DFT results

PBEsol on HSE06 geometries predicts that La-site Sb ($\mathrm{Sb_{La}}$) in A-type La$_2$O$_3$ (charge -1, spin 1/2, about Cs symmetry, nucleus: Sb with 3 O at 2.04 to 2.17 Å, part of the defect and with the most spin) (remark: this charge is never the stable one) has a ¹²¹Sb quadrupolar coupling constant C$_Q$ of 490 MHz and a Voronoi spin population of the atom of 0.413 electrons.

r2SCAN+rVV10 predicts that perovskite-type SrHfO$_3$ incorporating 1 In on the Hf sublattice and 1 H in the interstices per 8 formula units (lowest arrangement found, stress-free, space group P1) (remark: not checked against measurements) has a greatest distance of any O atom from its ideal site of 0.60 Å, a mean hydrogen–ligand distance of 0.979 Å, a d$_{min}$ of H bonds of 0.979 Å and an effective CN of H atoms of 1.